Calculated properties

According to PBEsol ΔSCF on r2SCAN+rVV10 geometries, a surface Mo atom (bonded to O and 10 Mo, and to F of the adsorbate; 1.1 Å below the adsorbate-free surface's top heavy atom; one of 3 alike) beside intact adsorbed MoF6 on Mo(110)-(2×1)-O (θ = 1/2, 3-fold hollow sites) (surface concentration Γ = 0.89 nm⁻²) (remark: its lab check passed, but had no case like this; partly dissociated, with a bond stretched by over 18%; at best metastable, as a reacted form is lower; a bond of the surface opens) has a Mo 3d5/2 binding energy (referenced to the Fermi level, calibrated to one measured line) of 228.11 eV and a ΔE<sub>B</sub>(Mo 3d5/2) relative to the substrate line of 0.22 eV.